Calculated properties

Calculations on Co5HfSc2B2 (P4/mbm) with r2SCAN yield a plasma frequency of 2.50 eV, a root-mean-square Fermi velocity of 3.70 ×10⁵ m/s, a product of resistivity and mean free path of 31.5 ×10⁻¹⁶ Ω m², a smallest intraband plasma frequency of 1.40 eV, a maximum plasma frequency of 3.86 eV and a figure of merit ρλ along the optimal transport axis of 14.4 ×10⁻¹⁶ Ω m².
Calculations on BaPd4B (Pnma) with r2SCAN yield a volume per atom of 17.4 Å³/atom.
With r2SCAN+rVV10, we obtain for SnAcCa2N (P4/mmm) a lightness (L*) of 67, an a* coordinate in CIELAB color space of -1, a b* (CIELAB color) of -3 and a C* (CIELAB color) of 3.
With r2SCAN, we obtain for MgAu5Al (P4/mmm) a n(Au 5d) per atom summed over filled states of 9.7, a DOS-weighted average of E − EF over occupied Au 5d states of -4.91 eV, a n(Al 3p) per atom summed over filled states of 2.6 and a DOS-weighted average of E − EF over occupied Al 3p states of -4.25 eV.